Q: What does DFT-r2SCAN give for the (100) facet of Rb₂CuTaS₄ [Fddd, #70] (4.1 Å thick film)?
A: The vacuum work function is 3.54 eV.

Q: What does DFT-HSE06 give for the (100) facet of Ir₂Pt [I4/mmm, #139] (9.6 Å thick film)?
A: The computed energy gap is 0.00 eV.

Task: estimate the DFT (LDA) result for the (010) facet of Ni₂AlP [P2₁/c, #14] (8.2 Å thick film) (remark: doubtful: it includes the strain energy of another functional's geometry).
Answer: specific surface energy 1.86 J m-2

Task: estimate the DFT-r2SCAN result for Ag2Te2S [C2/m].
Answer: lowest zone-center optical phonon frequency (negative if imaginary) 28.43 cm⁻¹

Q: What does PBEsol+SOC give for the (100) facet of Ta₅Co [C2/m, #12] (4.8 Å thick film)?
A: The vacuum work function is 3.92 eV.

Q: What does SevenNet-0 (machine-learned potential) give for Fe7Co5Pd2 [P4/mmm]?
A: The VRH shear modulus G is 39.73 GPa, the Young's modulus (Voigt–Reuss–Hill average) is 107.1 GPa, the elastic constant C11 is 168.2 GPa, the elastic constant C12 is 61.51 GPa, the elastic constant C13 is 115.5 GPa and the elastic constant C33 is 149.9 GPa.

Task: estimate the DFT-PBEsol result for a neutral Ta-on-Mo antisite in Ta3Mo [I4/mmm] (32-atom cell, Mo-rich).
Answer: formation energy 0.43 eV

Task: estimate the DFT-r2SCAN result for the (101̄0) facet of CoPd [P3̄m1, #164] (9.1 Å thick film).
Answer: magnetic moment 1.14 μB/atom